compound  case  theory  remark  change in adsorption energy from the clean surface (positive if weaker) [eV]
atomic H on (CH3)3CN-precovered Mo(110) (1.7 (CH3)3CN/nm²)  periodic surface cell of 1.75 square nanometres  RPBE//rev-vdW-DF2  the same calculation in rev-vdW-DF2 missed its lab check on clean surfaces; the clean surface's cell may differ in width  -0.05
SiH3N(CH3)2 adsorbed on Ni/Si-terminated NiSi(111) precovered with 2.6 Si per nm²  1.16 nm² cell  r2SCAN+rVV10//rev-vdW-DF2  the same calculation in rev-vdW-DF2 missed its lab check on clean surfaces; an adsorbed state may be short-lived; it may split as it lands  0.39
NH2 adsorbate on the Ru(0001) slab with a pre-existing adlayer of 1.9 Cp rings/nm²  periodic surface cell of 1.59 square nanometres  r2SCAN+rVV10//rev-vdW-DF2  the same calculation in rev-vdW-DF2 missed its lab check on clean surfaces; the clean surface's cell may differ in width  0.10
Ir(MeCp)(chd) adsorbed on Ir(111) precovered with 1.2 (MeCp) per nm²  1.61 nm² cell, chd: 1,3-cyclohexadiene  RPBE//rev-vdW-DF2  the same calculation in rev-vdW-DF2 missed its lab check on clean surfaces; it binds differently on the clean surface  -0.12
CH3/Rh(111) with 1.3 acac nm⁻² preadsorbed  1.57 nm² cell, acac: acetylacetonate  optB88-vdW//rev-vdW-DF2  the same calculation in rev-vdW-DF2 missed its lab check on clean surfaces; the clean surface's cell may differ in width  0.04
Al(CH3)2 adsorbed on the mixed aluminum/nickel-terminated (110) face of NiAl already covered with 8.5 CO species per square nanometer  periodic surface cell of 0.94 square nanometres  optB88-vdW//rev-vdW-DF2  the same calculation in rev-vdW-DF2 missed its lab check on clean surfaces; it binds differently on the clean surface  0.12
TiBr4 adsorbed on Si-terminated C54-TiSi2(111) precovered with 8.8 Si per nm²  1.36 nm² cell  rev-vdW-DF2  this method missed its lab check on clean surfaces; an adsorbed state may be short-lived  0.32
SiH2I2(ads) on Si-terminated t-MoSi2(112) (O precoverage = 12.1 nm⁻²)  periodic surface cell of 1.24 square nanometres  RPBE//rev-vdW-DF2  the same calculation in rev-vdW-DF2 missed its lab check on clean surfaces; the surface itself rearranges; the layer has a lower arrangement that the search missed; may include a further rebuilding of the surface; it binds differently on the clean surface  0.05